Simulation summary

Ti4Pd20AgAu11In4 (P-1)
functional: r2SCAN
rigidity modulus: 46 GPa
Young's modulus E: 125 GPa

NaGeP (P6_3mc)
functional: r2SCAN+rVV10
theoretical density: 3.29 g cm⁻³
crystal binding energy relative to isolated atoms: 3.27 eV/atom

Ti2ZnSb3 (P-4m2)
functional: r2SCAN
average volume per atom: 20.2 A^3/atom

MgInSi2Te6 (R3)
functional: r2SCAN+rVV10
rigidity modulus: 10 GPa
Young's modulus E: 27 GPa

Ag2Ga2Te3Se (101) (C2)
functional: r2SCAN+rVV10
surface energy γ: 0.43 J/m2

Gd3Cu5 (Cmcm)
functional: r2SCAN
average volume per atom: 19.4 A^3/atom

NaBa2Sr2SiS4 (P-42m), neutral S vacancy
functional: r2SCAN
change in net magnetic moment per vacancy: 0.00 μ_B

BaSiN2 (Cmce)
functional: r2SCAN+rVV10
incompressibility: 109 GPa

VMnCo2 (Fm-3m)
functional: r2SCAN
average volume per atom: 11.9 A^3/atom

Sm2ZnNiO6 (P2_1/c)
functional: the study of doping limits (r2SCAN, against HSE06's band edges)
E_pin(p-type) − E_VBM: 1.12 eV
n-type doping limit below the conduction band minimum: 0.10 eV
doping limit (lesser of n-type and p-type): 0.10 eV

Tl2CdO2 (P-3m1)
functional: HSE06
computed Eg (direct): 2.04 eV

KMg2InO4 (001) (P2/m)
functional: r2SCAN+rVV10
remark: about 3.5 eV more on a face of like energy
ionization energy (IE) calculated with a semilocal XC functional: 1.12 eV
semi-local DFT electron affinity (EA): -2.17 eV

Rb3VSe4 (001) (Pnma), slab: large
functional: the study of adsorption in HSE06+D4 (starting from r2SCAN+rVV10's structures)
ΔE_ads of H (HSE06-D4): 0.00 eV

GdGa15As16 (I-43m)
functional: HSEsol
max. atomic moment: 7.02 μ_B
Js: 0.11 T

Na2S·5H2O (Cmcm)
functional: r2SCAN+rVV10
incompressibility: 31 GPa

Li3Hf9Ni3Pd5PtAl3Sn6 (Cm)
functional: r2SCAN
Debye sound velocity: 2.99 km s⁻¹
max. P-wave velocity VP over all directions: 4.96 km s⁻¹
speed of the slowest acoustic mode in its slowest direction: 2.36 km s⁻¹
Zac (polycrystalline): 48.4 MRayl
Cahill minimum thermal conductivity κ_min at 300 K: 0.75 W/mK